Calculated properties

Compound	Method	Remark	VBO (film − the substrate) [eV]	CBO (film − the substrate) [eV]
AlAs(111)B on an AlP(111)A substrate, coincidence cell 4	r2SCAN+rVV10 with dielectric-dependent hybrid r2SCAN band edges	not checked against measurements	0.69	0.38